HF2Si-OSiF3 was studied in CCSD(T) (Psi4, basis: def2-TZVPD), where its reaction energy with a CF radical equals -1.044 eV.
Within CCSD(T) (Psi4, basis: def2-TZVPD), the H$_2$(H$_3$SiO)Si–OSiH$_3$ species is found to have a reaction energy with a CF radical of -1.814 eV.